an O vacancy with added S near the interface of amorphous HfO2 on amorphous In2O3, 6.5 Å into the amorphous In2O3 from interface 1 by TASK (remark: one site in one model; the glass itself may hold the carrier; the same calculation in HSE06 missed its lab check) → E_t − E_v (+2/0), a-In2O3 0.52 eV